DFT results

## Co2MnPd in P4/nmm
DFT (LDA) results
ΔEf: 0.13 eV per atom